Calculated properties

[r2SCAN+rVV10] a 5-atom Fe cluster on Cu(111), lowest heaped or upright form: shortest Fe-Fe distance in the cluster = 2.29 Å, shortest bond length to surface Cu = 2.43 Å, net atomic charge summed over the cluster, Bader method = 0.82 e, μ_spin(cluster), Hirshfeld = 15.7 μB, cluster–support adhesion energy, E_adh (gas-phase cluster fixed in the adsorbed geometry as reference, positive for binding) = 7.73 eV